Simulation summary

## Ba$_6$Ni$_5$O$_{15}$(01-12) surface (No. 155), O (out of BaO) termination above O, Ni, O, 2 Ba (out of Ba$_2$O) and 2 O
r2SCAN+U results
theoretical surface gap: 0.59 eV

## Ba$_3$NF$_3$ (No. 11), K substituting for Ba, defect on 2e at 0.22, 0.25, 0.92, at the chemical potentials of the phases the host would decompose to
r2SCAN with HSE06 band edges results
remark: further charges may be stable
defect formation energy at the valence band maximum (q = -1): 2.03 eV